rev-vdW-DF2 gives Al(Me-amd)(C2H5)2 on the Al/Ru-terminated RuAl(110) surface (Me-amd: N,N'-dimethylacetamidinate) an intra-adsorbate Al–H bond length of 2.02 Å, a max. C-C bond length (adsorbate) of 1.53 Å, a length of the longest C-N bond within the adsorbed species of 1.48 Å and an intra-adsorbate Al–N bond length of 2.05 Å.